Relaxed structures from a DFT study of the reaction CH3CH(CH2)CH3* → CH3C(CH2)CH3* + H* on Al-terminated θ-CuAl2(001) precovered with 8.2 N per nm²

They can include metastable forms and reference structures, such as a clean host or a free molecule. Learned potentials proposed many of the starting structures, and made any amorphous part.

A slab (Al64Cu24N12), relaxed in rev-vdW-DF2 with the first 48 atoms held:
100
Lattice="12.0884 0 0 0 12.0884 0 0 0 25" pbc="T T F"
Al 3.979 0.957 6
Al 10.023 0.957 6
Al 0.957 2.065 6
Al 7.001 2.065 6
Al 5.088 3.979 6
Al 11.132 3.979 6
Al 2.065 5.088 6
Al 8.11 5.088 6
Al 3.979 7.001 6
Al 10.023 7.001 6
Al 0.957 8.11 6
Al 7.001 8.11 6
Al 5.088 10.023 6
Al 11.132 10.023 6
Al 2.065 11.132 6
Al 8.11 11.132 6
Cu 0 0 7.218
Cu 6.044 0 7.218
Cu 3.022 3.022 7.218
Cu 9.066 3.022 7.218
Cu 0 6.044 7.218
Cu 6.044 6.044 7.218
Cu 3.022 9.066 7.218
Cu 9.066 9.066 7.218
Al 2.065 0.957 8.435
Al 8.11 0.957 8.435
Al 5.088 2.065 8.435
Al 11.132 2.065 8.435
Al 0.957 3.979 8.435
Al 7.001 3.979 8.435
Al 3.979 5.088 8.435
Al 10.023 5.088 8.435
Al 2.065 7.001 8.435
Al 8.11 7.001 8.435
Al 5.088 8.11 8.435
Al 11.132 8.11 8.435
Al 0.957 10.023 8.435
Al 7.001 10.023 8.435
Al 3.979 11.132 8.435
Al 10.023 11.132 8.435
Cu 0 0 9.653
Cu 6.044 0 9.653
Cu 3.022 3.022 9.653
Cu 9.066 3.022 9.653
Cu 0 6.044 9.653
Cu 6.044 6.044 9.653
Cu 3.022 9.066 9.653
Cu 9.066 9.066 9.653
Al 5.192 3.889 10.683
Al 8.209 5.323 10.656
Al 11.21 9.927 10.716
Al 8.315 11.282 10.654
Al 11.161 3.95 10.828
Al 2.097 5.123 10.814
Al 5.062 9.973 10.771
Al 2.063 11.201 10.82
Al 4.057 0.954 10.869
Al 7.063 1.941 10.887
Al 1.008 2.037 10.922
Al 4.035 7.082 10.944
Al 6.997 8.08 10.876
Al 10.247 7.104 11.017
Al 1.112 7.934 10.973
Al 10.196 1.213 11.057
Cu 8.839 3.332 11.925
Cu 3.226 3.093 11.986
Cu 6.048 5.848 12.03
Cu 9.01 9.192 11.976
Cu 6.251 11.843 11.972
Cu 3.022 9.352 12.223
Cu 11.943 11.907 12.232
Cu 0.079 5.66 12.322
Al 0.578 9.749 13.095
Al 1.789 0.887 13.315
Al 9.837 5.308 13.44
Al 1.391 3.752 13.549
Al 9.804 11.368 13.469
Al 4.318 11.176 13.569
Al 9.855 2.109 13.803
Al 1.448 7.194 13.774
N 8.921 3.726 13.923
Al 4.436 8.219 13.897
Al 7.206 9.741 13.949
N 9.092 9.7 13.928
N 6.196 11.296 13.909
N 3.305 3.707 13.964
Al 7.05 3.734 14.036
Al 4.201 5.334 14.007
N 6.114 5.335 14.012
N 3.398 0.574 14.144
Al 4.325 2.153 14.228
Al 10.212 8.19 14.154
N 12.078 8.368 14.192
N 8.943 0.641 14.35
Al 7.126 0.755 14.302
N 9.086 6.734 14.314
Al 7.247 6.812 14.255
N 3.239 6.872 14.309
N 6.212 8.298 14.377
N 6.125 2.256 14.507
